Calculated properties

According to r²SCAN+rVV10, Ba₆NiHf₅O₁₈ (R3̄m, rhombohedral) has a ρ of 7.85 g/cm3, a ΔE vs. competing phases of 49 meV per atom and a cohesive energy (E_coh) of 6.83 eV atom⁻¹.
According to r²SCAN+rVV10, vacancy-ordered double perovskite Cs2TeCl6 (Fm-3m) has a formation energy per atom of -1.61 eV atom⁻¹.
At the r²SCAN+U level, the (011) surface of BaLu2MnO5 (Pnma) shows an ionization energy of 2.87 eV.
At the anisotropic Eliashberg theory in r²SCAN level, DyPd₂Sn (Fm3̄m, cubic) shows an anisotropic Migdal–Eliashberg critical temperature Tc calculated with r²SCAN of 5.8 K.
According to r²SCAN+DMFT at 600 K with a fixed double counting, paramagnetic, with an assumed rate for phonons, kagome Fe₃Sn₂ has a ρ(T = 600 K) calculated within DMFT of 191 uOhm cm.
At the a learned potential, on a structure that the potential relaxed and DFT didn't level, Sc₃OS₃ (I4₁32, cubic) shows a MLIP-relaxed volume (no DFT relaxation) of 17.07 Å³/atom, an energy of formation ΔEf from a machine-learned interatomic potential at the geometry optimized with that potential rather than DFT of -2.345 eV atom⁻¹ and a MLP-predicted formation energy with respect to competing phases for a structure relaxed by the MLP only, without DFT of 282 meV per atom.
According to r2SCAN, Mg₄HgCd₃Zn₄As₈ (C2/c, monoclinic) has a ρ of 5.36 g/cm3, a ΔE vs. competing phases of 39 meV per atom and a cohesive energy (E_coh) of 2.33 eV atom⁻¹.
According to r2SCAN, K₈NbMo₇O₂₄ (Pm3̄m, cubic) has a lowest of the three principal plasma energies of 4.61 eV, a ratio of the second-largest to the largest principal plasma energy of 1, a solar absorption efficiency of a flat surface of 42 %, a luminous transmittance in daylight (10 nm film) of 97 %, a Q_LSP (−ε′/ε″) at 633 nm of 1.45 and a reflectance R at λ = 633 nm of 55 %.
At the r2SCAN level, TiCuAu3 (Cm) shows a √⟨v_F²⟩ of 3.28 10⁵ m/s, a plasma frequency along the a axis of 2.57 eV, a plasma frequency along the b axis of 3.34 eV and a ħω_p,c of 2.44 eV.
According to PBEsol, from the Fermi surface, CsSr₂LaNi₈P₈ (P4/nmm, tetragonal) has a direction-averaged plasma frequency of 3.89 eV.
At the r2SCAN level, GaAl₄ (I4/mmm, tetragonal) shows a volume per atom of 16.1 Å³/atom.
At the r²SCAN+U level, La2CuAlO6 (R-3) shows a formation energy per atom of -2.94 eV atom⁻¹.
At the r2SCAN level, TaWSi₄ (P4/nmm, tetragonal) shows an elastic shear modulus of 184 GPa and an E-modulus of 428 GPa.
According to HSE06, Ac2ScAlO6 (C2/m) has a computed energy band gap of 5.56 eV.
According to r2SCAN, YSc₂Se₃ (P3̄m1, trigonal) has an α²F-weighted log-average phonon energy from r2SCAN of 9.8 meV, a λL (clean limit, r2SCAN) of 52 nm, an intrinsic coherence length ξ0 from r²SCAN of 43 nm, a spread of SC gap Δ(k) over the FS, r2SCAN of 58 % and a r2SCAN product λ⟨ω²⟩ of EPC constant and mean square phonon frequency of 185 meV².
According to PBEsol, the (213) surface of MgCu2Si2 (I4/mmm) has a surface energy σ of 1.22 J m⁻².